First-principles data

RbBiO3 (#221) / r²SCAN / formation energy: -1.18 eV/atom
Rb4PtC16Cl6 (#8) / r2SCAN+rVV10 / crystal density: 3.16 g/cm3 / signed distance to the hull of all other phases (positive above): 38 meV per atom / cohesive energy: 5.94 eV/atom
MoMn4SiB2 (#140) / r²SCAN / maximum local magnetic moment: 2.79 μB / magnetisation μ_0M: 0.00 T / magnitude of the spin polarisation of the Fermi-level density of states: 0.0 % / energetic preference for ferromagnetism over the lowest-lying alternative ordering: -6 meV per magnetic atom
LiPt3 (P63/mmc) / r²SCAN / modulus of rigidity: 72 GPa / Young's modulus E: 194 GPa
MnSn2O6 (#136) / r2SCAN+U / net spin moment: 0.33 μB/atom
K3InBr3Cl (#221) / r²SCAN / net spin moment: 0.00 μB/atom
TmPd6Sb (Fm-3m) / r²SCAN (remark: 4f moments left out) / net spin moment: 0.00 μB/atom
LaIrSi-type BaPtAs / r²SCAN / crystal density: 8.75 g/cm3 / cohesive energy: 4.69 eV/atom / D(E_F): 0.28 per eV per atom
Na5Co7F24 (P-1) / r2SCAN+U / net spin moment: 0.06 μB/atom
sodalite-type LaB3C3 / r²SCAN / crystal density: 5.81 g/cm3 / cohesive energy: 6.61 eV/atom
Li2FeSiO4 (P21/m) / r2SCAN+U / formation energy: -2.35 eV/atom
CsVN2 (#64) / r2SCAN+rVV10 / formation energy: -0.99 eV/atom
LiCaN (Pnma), (011) surface, against: water / band alignment (HSE06, as a correction to r2SCAN) / HER driving force of conduction-band electrons at pH 7 from HSE06: 3.50 eV / band-edge overpotential for oxygen evolution χ(O₂) at pH 7 (HSE06): -2.32 eV / lower of the HSE06 driving forces for hydrogen and oxygen evolution at pH 7: -2.32 eV
BaHfSe3 (#62) / r²SCAN / formation energy: -1.90 eV/atom
Bi2CoFeO6 (Cm) / r2SCAN+U / volume: 13.3 Å³/atom
layered LiVO2 (#166) / r2SCAN+U / compression modulus: 130 GPa
filled beta-cristobalite-type CsTaN2 (#227) / r2SCAN+rVV10 / volume: 21.7 Å³/atom
Nb4MoC5 (I4/m) / r²SCAN / volume: 11.1 Å³/atom
Li6NICl2 (#12) / HSE / net spin moment: 0.00 μB/atom
NaMnF4 (C2/c) / r2SCAN+U+rVV10 / crystal density: 3.54 g/cm3 / signed distance to the hull of all other phases (positive above): 28 meV per atom
K3Mn4F13 (#139) / r²SCAN / maximum local magnetic moment: 4.11 μB / magnetisation μ_0M: 0.00 T / energetic preference for ferromagnetism over the lowest-lying alternative ordering: -20 meV per magnetic atom
CsVCl3 (#194) / HSE / theoretical VBM–CBM gap: 4.36 eV
AlSI (Pca21) / r²SCAN / crystal density: 3.16 g/cm3 / signed distance to the hull of all other phases (positive above): -27 meV per atom / cohesive energy: 3.66 eV/atom
CsMnCl4 (R-3) / r2SCAN+U+rVV10 / modulus of rigidity: 12 GPa / Young's modulus E: 29 GPa